Computed values

crystal; space group; system; functional; remark; energy of formation [eV per atom]
Y3Sc4N7; C2/m; C2/m-ordered, unlike-pair fraction 48%; PET-OMAD-S (machine-learned potential); -; -1.95
TiNbC2; R-3m; -; r2SCAN meta-GGA; doubtful: it includes the strain energy of another functional's geometry; -0.89
MgCdCr3O8; P63mc; -; PBE+U; -; -2.10
Sr3ZrHf2O9; P4/mmm; -; DFT (PBEsol); -; -3.36
RuNi2Si6; P-3m1; -; revPBE; doubtful: it includes the strain energy of another functional's geometry; -0.31
ordered MoS0.5Se1.5; P-6m2; -; DFT-LDA; -; -0.81
BiSbSe3; -; two-dimensional structure; PET-MAD-S 1.6 (machine-learned potential); -; -0.34
Ti3Co3Ge2Si; P-62m; -; DFT (PBEsol); -; -0.74
MgSiP2 (magnesium silicon phosphide); Pna21; -; DFT (PBEsol); -; -0.41
PbHgSSe; P3m1; -; DFT-LDA; -; -0.27
Cr2SnO6; Aea2; -; PBE+U; -; -1.88
ordered GeS0.25Se0.75; Cc; -; r2SCAN meta-GGA; doubtful: it includes the strain energy of another functional's geometry; -0.22
Re6Co2PbO18; R-3m; -; PBE+U; -; -1.77
BiInO2S; I4mm; -; r2SCAN meta-GGA; doubtful: it includes the strain energy of another functional's geometry; -1.09
RbLaSn2O6; I-42m; -; RPBE; doubtful: it includes the strain energy of another functional's geometry; -1.81
HfZrSiO6; P3m1; -; SevenNet-0 (machine-learned potential); -; -2.79